Calculated properties

At the r²SCAN ΔSCF on r²SCAN+rVV10 geometries level, a surface Ta atom (bonded to H and 5 N; 0.6 Å below the adsorbate-free surface's top heavy atom; one of 3 alike) beside intact adsorbed trisilylamine on bare cubic TaN(100), distorted (coverage 0.65 per nm²) (remark: its lab check passed, but had no case like this; the thin slab distorts; the surface is metastable, as it has a lower form; the slab is probably too thin, so it may be 0.4 eV off; its calibration, in a metal, may not carry over; at best metastable, as a reacted form is lower; a bond of the surface opens) shows a core-level Ta 4f7/2 binding energy (from the Fermi level, calibrated to one measured line) of 23.70 eV.

According to PBEsol ΔSCF on r²SCAN+rVV10 geometries, a surface Ta atom (bonded to H and 10 Ta, and to C of the adsorbate; level with the adsorbate-free surface's top heavy atom; one of 2 alike) beside intact adsorbed aniline on bare Ta(110) (coverage 0.81 per nm²) (remark: its lab check passed, but had no case like this) has a core-level Ta 4f7/2 binding energy (from the Fermi level, calibrated to one measured line) of 21.99 eV and a core-level Ta 4f7/2 binding-energy shift (relative to the substrate's own line) of 0.42 eV.